DFT results

Q: What does PBE+D3 give for a Sn dopant on a Sb site (Sn_Sb) (site 4 of 6) in Sb2STe2 [P1, no. 1] (substituted fraction x = 1/12) (remark: doubtful)?
A: The energy of substitution is -0.31 eV.

Q: What does r²SCAN+SOC give for ordered Ta0.5Nb0.5Ru3 [C2/m, no. 12]?
A: The average DOS within approximately ±0.4 eV of the Fermi level is 0.996 states/eV per atom.